Calculations on MgTe (F-43m) (+0.5% biaxial strain in the (110) plane) with PBEsol yield an average high-frequency dielectric constant of 5.583 and a directionally averaged long-wavelength refractive index of 2.363. Calculations on BrCN (Imm2, #44) with EV93 yield an average high-frequency dielectric constant of 2.347 and a directionally averaged long-wavelength refractive index of 1.532. Calculations on KTlZn2P2 (P-3m1) with PBEsol (remark: doubtful) yield an average high-frequency dielectric constant of 11.73 and a directionally averaged long-wavelength refractive index of 3.425. With PBEsol, we obtain for HgK2P2Rb2 (R-3m, #166) (remark: doubtful) an average high-frequency dielectric constant of 5.070 and a directionally averaged long-wavelength refractive index of 2.252. With EV93, we obtain for PtS3Se3Zr2 (R3, #146) an average high-frequency dielectric constant of 11.43, an E_onset (α = 10 μm⁻¹) of 1.379 eV, a reflectance at 589 nm of 39.87 %, a RI at 589 nm of 3.727, an absorption index k at 589 nm of 1.565 and a RI at 193 nm of 1.786. With PBEsol, we obtain for dipotassium trisulfide (K2S3) (Cmc2_1, #36) (uniaxial strain ∥ [100]: +2.4%) (remark: doubtful) an average high-frequency dielectric constant of 4.305 and a directionally averaged long-wavelength refractive index of 2.075. Calculations on CaO4Zn3 (Cm, #8) with PBEsol (remark: doubtful) yield an average high-frequency dielectric constant of 4.569 and a directionally averaged long-wavelength refractive index of 2.137. In the lab, Ca2P2O7 (phase not stated) shows a refractive index of 1.585 (at 589 nm). With r2SCAN, we obtain for Ca2P2O7 (C2/m) an average high-frequency dielectric constant of 2.638 and a directionally averaged long-wavelength refractive index of 1.624. Calculations on AgHS (Pmc21) with PBEsol (remark: doubtful) yield an average high-frequency dielectric constant of 6.789 and a directionally averaged long-wavelength refractive index of 2.606. Calculations on NaZnCoH6 (P312) with PBEsol yield an average high-frequency dielectric constant of 4.645 and a directionally averaged long-wavelength refractive index of 2.155. Calculations on AlBr6Sb (C2/m, #12) with AK13 yield an average high-frequency dielectric constant of 2.835 and a directionally averaged long-wavelength refractive index of 1.684. With PBEsol, we obtain for InAlPAs (Pmm2) (+3% uniaxial strain along [001]) (remark: doubtful) an average high-frequency dielectric constant of 10.90 and a directionally averaged long-wavelength refractive index of 3.301. With HLE16, we obtain for CdF6MgRb2 (Fm-3m, #225) an average high-frequency dielectric constant of 1.897, a directionally averaged long-wavelength refractive index of 1.377 and an optical birefringence (extraordinary minus ordinary) of 0.000. In the lab, BaTiO3 (P4mm) shows an electronic permittivity of 5.8 (from n squared), a refractive index of 2.4 (average) and a size of the birefringence of 0.07 (single crystal). Calculations on rhombohedral barium titanium oxide with AK13 yield an average high-frequency dielectric constant of 5.223, a directionally averaged long-wavelength refractive index of 2.285 and an optical birefringence (extraordinary minus ordinary) of -0.121. With AK13, we obtain for Al2InN4Y (P3m1, #156) (ε_biax = -3% in the (0001) plane) an average high-frequency dielectric constant of 5.274 and a directionally averaged long-wavelength refractive index of 2.296. With PBEsol, we obtain for AlInS3 (P6_3/mmc, #194) (+2% biaxial strain in (10-10), no Poisson relaxation) (remark: doubtful) an average high-frequency dielectric constant of 7.870 and a directionally averaged long-wavelength refractive index of 2.805. With PBEsol, we obtain for Cd6S5Te (P31m, #157) (remark: doubtful) an average high-frequency dielectric constant of 6.819 and a directionally averaged long-wavelength refractive index of 2.611. With PBEsol, we obtain for Mg2O4SnZn (P2/m, #10) (remark: doubtful) an average high-frequency dielectric constant of 6.245 and a directionally averaged long-wavelength refractive index of 2.499. Calculations on InN4Sc3 (Pm-3m, #221) (ε_biax = +1% in the (001) plane) with PBEsol (remark: doubtful) yield an average high-frequency dielectric constant of 12.58 and a directionally averaged long-wavelength refractive index of 3.546. Calculations on H5IrSr2 (I4mm, #107) with PBEsol (remark: doubtful) yield an average high-frequency dielectric constant of 7.960 and a directionally averaged long-wavelength refractive index of 2.821. Calculations on CsRhS2 (R-3m, #166) with PBEsol (remark: doubtful) yield an average high-frequency dielectric constant of 11.15 and a directionally averaged long-wavelength refractive index of 3.340. Calculations on CsF7Y2 (Cmmm, #65) with AK13 yield an average high-frequency dielectric constant of 2.084 and a directionally averaged long-wavelength refractive index of 1.444. With PBEsol, we obtain for Na2SbScTe4 (P2/m, #10) (remark: doubtful) an average high-frequency dielectric constant of 12.58 and a directionally averaged long-wavelength refractive index of 3.547. With PBEsol, we obtain for Ba2ScTaO6 (P4/mmm) (remark: doubtful) an average high-frequency dielectric constant of 5.165 and a directionally averaged long-wavelength refractive index of 2.273. Calculations on AsCa4ClSe2 (I4/mmm, #139) with PBEsol (remark: doubtful) yield an average high-frequency dielectric constant of 6.286 and a directionally averaged long-wavelength refractive index of 2.507. With AK13, we obtain for Sc2ZnGeO5 (P3m1) an average high-frequency dielectric constant of 5.066, a directionally averaged long-wavelength refractive index of 2.251 and an optical birefringence (extraordinary minus ordinary) of -0.457. Calculations on Na3VTe4 (P-43m) with PBEsol (remark: doubtful) yield an average high-frequency dielectric constant of 3.055 and a directionally averaged long-wavelength refractive index of 1.748. Calculations on Li6PSe5Cl (F-43m) with PBEsol (remark: doubtful) yield an average high-frequency dielectric constant of 4.271 and a directionally averaged long-wavelength refractive index of 2.067. With LDA, we obtain for AuO2Y (P6_3/mmc, #194) (ε_biax = +1% in the (0001) plane) an average high-frequency dielectric constant of 5.622, a directionally averaged long-wavelength refractive index of 2.371 and an optical birefringence (extraordinary minus ordinary) of -0.119. Calculations on Al3As4Ga2Sb (Imm2, #44) with PBEsol (remark: doubtful) yield an average high-frequency dielectric constant of 12.36 and a directionally averaged long-wavelength refractive index of 3.515. Calculations on KN2V (Fd-3m, #227) with PBEsol (remark: doubtful) yield an average high-frequency dielectric constant of 20.81 and a directionally averaged long-wavelength refractive index of 4.561. With PBEsol, we obtain for Cd2Mg2SSe3 (P3m1, #156) (remark: doubtful) an average high-frequency dielectric constant of 5.731 and a directionally averaged long-wavelength refractive index of 2.394.